First-principles data

| Crystal | Symmetry | Functional | Volume [Å³/atom] |
|---|---|---|---|
| TaWSSe3 | P3m1 | rVV10 | 21.4 |